First-principles data

formula & system & theory & remark & shortest Al–Al bond length [Å] & longest Al–Al bond [Å] & Al–C bond length to the adsorbate [Å] \\
\hline
adsorbate-free Al(111) & surface Al atom (bonded to 9 Al, and to C of the adsorbate; level with the adsorbate-free surface's top heavy atom) beside the adsorbed product of the step Ni(CO)4 → Ni(CO)3* + CO*, coverage 0.91 per nm² & r2SCAN+rVV10 & the product may have lower forms & 2.81 & 2.86 & 2.01 \\